Calculated properties

AuMgPd2 (P4/mmm) / DFT-r2SCAN / enthalpy of formation: -0.5 eV atom⁻¹